Simulation summary

## ordered Ti<sub>2</sub>GaSn<sub>2.5</sub>Ge<sub>0.5</sub> (space group Cm)
PBEsol results
average volume per atom: 18.6 Å^3/atom

## CoIr<sub>6</sub>Ru<sub>5</sub> (space group Immm), (001) facet, thickness t = 17.0 Å
r²SCAN+rVV10 results
E<sub>vac</sub> − E<sub>F</sub>: 5.30 eV

## SnTa<sub>3</sub> (space group Pm-3n), Co-on-Sn substitution (Co<sub>Sn</sub>), 25% Co-doped
r²SCAN+SOC results
DOS within ~0.4 eV of E<sub>F</sub>: 1.090 states/eV per atom

## CeScSi (space group I4/mmm)
PBEsol+SOC results
total magnetic moment per atom: 0.28 μB/atom